When an O atom (bonded to 1 In and 2 Ga at 1.82 to 2.14 Å) in amorphous In-Ga-Zn oxide (In:Ga:Zn = 1:4:1) (defect-free, quenched sample 6) is calculated with r2SCAN (remark: such values missed their lab check; a learned potential made the glass), the ¹⁷O QCC (C_Q) is 6.11 MHz and the asymmetry parameter of the nuclear quadrupole interaction is 0.40.
We ran ωB97M-V/C-PCM//B3LYP-D4 on the Si–Si oxidation reaction between the ClO⁻ anion and the SiHF2–SiH3 molecular cluster model of silicon in water (stepwise oxidative pathway, 1 M etchant, 3 added explicit waters) (remark: this method missed its lab check; no saddle was found, so a constrained structure stands in for it) and found that its ΔG(TS2) relative to separated reactants at 25 °C, Si–O forms and Si–O breaks is 29.3 kJ mol⁻¹.
When solid Fe2(C4H14NSi2)4 (C4H14NSi2 has SMILES C[SiH](C)[N-][SiH](C)C) (1 formula unit per primitive cell of the P-1 molecular crystal) is calculated with r2SCAN+rVV10//rev-vdW-DF2 (remark: the same calculation in rev-vdW-DF2 missed its lab check on differences between like compounds; melting and decomposition are ignored; the crystal's bond lengths may be wrong, to judge by measurements), the log10 vapour pressure (Pa) at 25 °C is -8.7, the log10 vapour pressure (Pa) at 150 °C is -0.3, the log10 vapour pressure (Pa) at 200 °C is 1.9, the log10 vapour pressure (Pa) at 250 °C is 3.7 and the T_sub(P_vap = 1 Torr) is 479 K.
When H interstitial in the interfacial region of HfO2 on In-terminated (001) InP (1.3 Å into the InP from interface 2, the lower cation-terminated (001) face of InP against HfO2, bonded to 1 O at charge +1, bonded to 1 Hf + 1 In at charge -1) is calculated with r2SCAN (remark: one site in one model; a metastable level in HSE06; its depth differs with its charge; the same calculation in HSE06 missed its lab check), the (0/-1) charge transition level above the VBM of InP is 0.53 eV.
We ran PBE0-D3(BJ)//ωB97X-D3(BJ) on the product complex of the gas-phase abstraction NbH3Cp2 + Cl → NbH2Cp2 + HCl (S = 1/2) (remark: not checked against measurements) and found that its relative enthalpy ΔH at 298 K (isolated reactants taken as zero) is -214.5 kJ mol⁻¹.
We ran TASK on an N vacancy with added 2 H near the interface of Al2O3 on GaN(0001) (4.1 Å into the GaN from interface 1, the Ga face, (0001), of GaN against Al2O3) (remark: one site in one model; one charge is only metastable; the same calculation in HSE06 missed its lab check) and found that its (+2/+1) charge transition level above the VBM of GaN is -0.72 eV.
We ran RPBE on Al_3 on F-terminated TiN(111), F filling every site of the next N layer (putative global minimum, unreacted with the surface) (remark: the same calculation in r2SCAN+rVV10 missed its lab check; rests on an intact structure that is metastable against reacting with the surface; an idealized termination) and found that its formation energy per atom relative to the bulk metal is 1.86 eV and its cluster binding energy per atom with respect to atoms in vacuum (> 0 if bound) is 1.30 eV.
We ran r2SCAN+rVV10 on the band of the Si-O stretch of O bonded to Hf and Si (mixed with the Si-O stretch of OH bonded to Si; antisymmetric Hf-O stretch of O bonded to Hf and Si; the lower in wavenumber of 2 such; one mode per cell) at the reacting site after the step O-H* + O-HfBr3* → (O)2HfBr2* + HBr (earlier: HfBr4 binds at O-H and loses Br as HBr) on amorphous SiO2 with 4.1 OH per nm² (1.5 nm² cell) (remark: such values missed their lab check in r2SCAN+rVV10; one small patch, and a learned potential made the glass; the product may have lower forms) and found that its wave number (harmonic) is 987 cm-1.
When the H_i-C_As complex in zincblende AlAs (charge 0, C3v symmetry, atom: the defect's H, with 1 C as neighbours) is calculated with r2SCAN, the largest principal self-force constant with all other atoms frozen is 25.0 eV/Å², the second-largest eigenvalue of the single-atom Hessian (all other atoms frozen) is 1.30 eV/Å², the self-force constant along the softest principal axis with the rest of the lattice frozen is 1.24 eV/Å² and the harmonic ZPE(H) − ZPE(D) is 66 meV.
When rock salt Al0.75Sc0.25N with C on 4.17% of the anion sites and O on 4.17% of the anion sites (no applied stress, one SQS realization with cell contents Al36Sc12C2N44O2) is calculated with r2SCAN+rVV10 (remark: not checked against measurements), the lattice parameter a is 4.180 Å.
When (001)-oriented polar orthorhombic Hf0.5Zr0.5O2 (space group Pca2_1) between short-circuited titanium-terminated TiN(111) electrodes (8 cation planes thick, ordered alloy, rock-salt TiN strained to fit the film, abrupt single-domain model, polarization counted from cubic fluorite, with Zr in place of all the outermost cations at its top interface, polarized away from the top interface) is calculated with PBEsol on r2SCAN+rVV10 geometries (remark: not checked against measurements; the film became distorted at an interface; the reference film became distorted at an interface), the Δ(E_CBM − EF) at the top interface relative to the stoichiometric termination is 0.05 eV.
When Be_In in rhombohedral ZnInGaO4 (R3m) (ordered structure, charge state -1, off-center Be, free-carrier scattering neglected, defect concentration 1 × 10²⁰ cm⁻³) is calculated with PBEsol (partly with r2SCAN force constants) + T-matrix and Boltzmann transport (remark: the same calculation in r2SCAN missed its lab check on dopants that give free carriers; the defect's scattering is probably a little low; the real, disordered material conducts heat much less well), the mean defect-induced phonon scattering rate at 1 THz is 0.61 ns⁻¹ and the mean defect-induced phonon scattering rate at 1.5 THz is 3.1 ns⁻¹.
When Re diffusion by exchange with a vacancy in cubic Al3Sc (Pm-3m) (substitutional on the Al site, paired with V_Al) is calculated with PBEsol on r2SCAN geometries (remark: not checked against measurements), the solute–vacancy binding enthalpy at 0 K (positive when the pair is bound) is 0.12 eV.
We ran harmonic transition-state theory on r2SCAN+rVV10//rev-vdW-DF2 on the reaction Si3H8* → SiH3SiHSiH3* + H* on Si-terminated CoSi2(111) precovered with 2.7 Me-amd per nm² (1.49 nm² cell, Me-amd: N,N'-dimethylacetamidinate) (remark: the same calculation in rev-vdW-DF2 missed its lab check on clean surfaces' barriers; the layer has a lower arrangement that the search missed; the surface itself rearranges; the layer rearranges into a higher form than its reference, and a lower one may exist) and found that its base-10 logarithm of the forward reaction rate constant in s⁻¹ at 200 °C is 4.0, its base-10 logarithm of the forward reaction rate constant in s⁻¹ at 300 °C is 5.4, its base-10 logarithm of the forward reaction rate constant in s⁻¹ at 400 °C is 6.5 and its log₁₀ of the reaction probability per gas-surface collision at 300 °C, without blocking by the layer is -7.2.
We ran HSE06 on interstitial O near the interface of amorphous HfO2 on amorphous InGa3Zn2O8 (0.7 Å into the amorphous HfO2 from interface 1, bonded to 1 O at charge +2, bonded to 2 Hf + 2 Zn at charge -2) (remark: one site in one model; includes a wider rearrangement of the stack; not converged with the cell's size; this method missed its lab check) and found that its (0/-2) charge transition level above the VBM of amorphous InGa3Zn2O8 is 1.95 eV, its Ec − E(0/-2), amorphous InGa3Zn2O8 is 0.91 eV, its (0/-2) charge transition level above the VBM of amorphous HfO2 is 1.39 eV and its Ec − E(0/-2), amorphous HfO2 is 4.16 eV.
When a Ga atom (bonded to 5 O; 2.00 Å from the defect) at an O vacancy (charge 0; the missing O was bonded to 4 Ga; nearest metals Ga at 2.0 Å, Ga at 2.1 Å, Ga at 2.3 Å, Ga at 2.3 Å and Ga at 3.1 Å) in Ga2O3 (amorphous) is calculated with HSE06 on r2SCAN geometries (remark: such values missed their lab check; a learned potential made the glass; the sign means little, as η is near 1), the quadrupole interaction constant C_Q of the ⁷¹Ga nucleus is 19.7 MHz.
When gaseous Co(acac)(C4H6) (name: (acetylacetonato)(butadiene)cobalt) is calculated with ωB97M-V//ωB97X-D3(BJ) (remark: spin-contaminated), the Co 3d character of the orbital vacated on vertical ionization is 94 %, the C 2p character of the orbital vacated on vertical ionization is 5 % and the RMS radius of the vertically ionized orbital is 1.0 Å.
When an O atom (neighbours Zn at 1.88 Å (which has 4 O), Zn at 1.89 Å (4 O), Zn at 1.92 Å (3 O), Zn at 2.37 Å (4 O); 2.66 Å from the defect) at interstitial H (charge -1; as H on metal; nearest metals Zn at 1.7 Å, Zn at 1.7 Å, Zn at 3.1 Å, Zn at 3.1 Å and Zn at 3.3 Å) in amorphous In-Ga-Zn oxide (In:Ga:Zn = 1:3:6) is calculated with r2SCAN ΔSCF (remark: not checked against measurements; a learned potential made the glass; usually not the lowest form at this charge; without the cell's charged background, about 0.2 eV higher per unit of positive charge), the O 1s core-level shift (CLS) from the mean O binding energy in the pristine film is -0.94 eV.
When an O atom (bonded to 1 In and 3 Zn; 3.97 Å from the defect) at interstitial H (charge -1; as H on metal; nearest metals Zn at 1.6 Å, In at 1.9 Å, Zn at 2.2 Å, In at 3.2 Å and In at 3.2 Å) in amorphous oxide of In and Zn in the atomic ratio 1:1 is calculated with HSE06 on r2SCAN geometries (remark: such values missed their lab check; a learned potential made the glass; usually not the lowest form at this charge; the sign means little, as η is near 1), the ¹⁷O QCC (C_Q) is 1.72 MHz.
We ran r2SCAN on cleavage on the (0001) plane of Si (P63/mmc) (hexagonal-diamond structure, cut between atomic planes 2.37 Å apart) and found that its cohesive stress at a rigid separation of 0.15 Å is 12.7 GPa, its cohesive stress at a rigid separation of 0.3 Å is 19.2 GPa, its cohesive stress at a rigid separation of 0.45 Å is 22.1 GPa, its cohesive stress at a rigid separation of 0.6 Å is 22.9 GPa, its cohesive stress at a rigid separation of 0.8 Å is 22.0 GPa and its cohesive stress at a rigid separation of 1.05 Å is 19.6 GPa.
We ran r2SCAN+rVV10 on the reaction Si-Si + NH3 → Si-NH2 + H-Si of one molecule with one Si-Si bond in a-SiOₓ (x = 1.75, Si40O70 model) (pre-reaction complex at a typical Si–Si site, d = 2.31 Å, attacked Si coordinated by 3 O and 1 Si, leaving Si by 3 O and 1 Si making 104°, 112° and 113° with the bond) (remark: the glass is a bond-switching model; other bonds change too) and found that its Si···Si separation between the attacked centre and the departing atom is 2.29 Å, its distance between the attacked Si and the N of the molecule is 3.06 Å, its r(N_mol···H_transferred) is 1.02 Å and its distance between the leaving Si and the transferred H is 6.12 Å.
When a single Ag adatom on free-standing pristine monolayer 1H-MoS2 under 2% biaxial tensile strain is calculated with rev-vdW-DF2 on r2SCAN+rVV10 geometries (remark: not checked against measurements), the energy barrier for passing through the monolayer from its lowest-energy site is 4.82 eV.
We ran RPBE//rev-vdW-DF2 on the surface reaction HCO_ads → CO_ads + H_ads on single-crystal Rh(100) (remark: not checked against measurements) and found that its reaction energy relative to isolated adsorbed species, without coadsorbate interactions is -0.87 eV.
When Be interstitial at an a-type TED in hexagonal GaN (P63mc) (Burgers vector 1/3⟨11-20⟩, line along [0001], glide plane (1-100), core structure: 5/7 ring, one defect per 10.4 Å of line) is calculated with HSE06 on r2SCAN geometries (remark: the same calculation in r2SCAN missed its lab check in Si), the binding energy of the defect to the dislocation, positive for attraction, Fermi level 51% of the way from VBM to CBM, charge state 0 at the core vs +2 in the bulk is 3.87 eV.
When a surface Ti atom (bonded to 6 O; 1.5 Å below the adsorbate-free surface's top heavy atom) beside intact adsorbed trisilylamine on hydroxylated (001) face of anatase-phase TiO2 bearing 4.7 terminal OH groups per square nanometer (coverage = 0.78/nm2) is calculated with PBEsol ΔSCF on r2SCAN+rVV10 geometries (remark: its lab check passed, but had no case like this; the real surface's full reconstruction is left out; its calibration, in a metal, may not carry over; less sure, as electrons probably drifted into a level that the hole pulls down; less sure for a transition metal in a compound), the Ti 2p3/2 BE (vs. E_vac of the adsorbate-free surface, one-point calibration to experiment) is 462.86 eV.
We ran r2SCAN+rVV10 on a single Cs atom on free-standing monolayer 1H-MoS2 doped with O at both S sites of one column (in its adsorbed configuration) (remark: the spin state depends on the k-mesh) and found that its Hirshfeld moment on Cs is 0.00 μ_B and its total magnetic moment is 1 μ_B.
We ran HSE06 on the B_C-B_C complex in cubic diamond (C) (charge -1, spin 1/2, about D3d symmetry, nucleus: C with 4 C at 1.53 to 1.55 Å, 2.54 Å from the atom with the most spin, mean of 12 alike) and found that its smallest-magnitude principal value of the ¹³C hyperfine tensor is -0.18 MHz, its ¹³C hyperfine tensor eigenvalue with the second-largest absolute value is 1.13 MHz, its principal ¹³C hyperfine coupling constant of largest magnitude is -1.17 MHz and its part of the ¹³C hyperfine constant a_iso due to core-electron spin polarization is -0.42 MHz.
We ran HSE06 (partly with r2SCAN force constants) + T-matrix on Co_Si in zincblende Ge0.5Si0.5 (ordered structure, neutral charge state with 1 unpaired electron) (remark: not checked against measurements; leaves out scattering by the defect's spin or reorientation; rough, as its electronic state depends on the k-points; the real, disordered material conducts heat much less well) and found that its first (lowest) phonon-scattering resonance frequency, from phase shifts, whether sharp or broad is 1.9 THz.
When CH4 adsorbed on fluorinated rutile GeO2(110), with 5.6 terminal F and 5.6 bridging F per nm² (coverage 0.93 per nm², intact) is calculated with r2SCAN+rVV10 (remark: not checked against measurements; depends on the slab's thickness), the binding energy to the surface (negative if bound) is -0.15 eV.
We ran r2SCAN-D4/SMD//B3LYP-D4 with no outer waters on the aqueous equilibrium [Ga(H2O)6]³⁺ + C9H6NO⁻ ⇌ [Ga(C9H6NO)(H2O)4]²⁺ + 2 H2O (ligand, in any protonation state: 8-hydroxyquinolinate) (remark: the same calculation in ωB97M-V/SMD missed its lab check; the method's mean absolute error on like measurements is 10.1 log units) and found that its binding constant expressed as log10 K at 25 °C is 26.8.
When Pd migration by the vacancy mechanism in TiAlN2 (I41/amd) (an ordered alloy, on N's site, paired with a vacancy of N) is calculated with r2SCAN (remark: not checked against measurements), the solute–vacancy binding enthalpy at 0 K (positive when the pair is bound) is 1.13 eV.
When a parallel bilayer of H-WTe2 on GaS in AbbA BcB stacking (bottom-up stacking notation, uppercase anions, strained into a commensurate 1×1 cell) is calculated with HSE06 on r2SCAN+rVV10 geometries (remark: not checked against measurements), the VBM at K relative to the vacuum level above is -5.015 eV, the projected weight of the highest-energy valence band state on layer 1 from the bottom is 0.00 %, the projected weight of the highest-energy valence band state on layer 2 from the bottom is 100 %, the EC(K) − E_vac,top is -3.615 eV, the layer-projected weight of the conduction band minimum (CBM) on layer 1 from the bottom is 0.00 % and the layer-projected weight of the conduction band minimum (CBM) on layer 2 from the bottom is 100 %.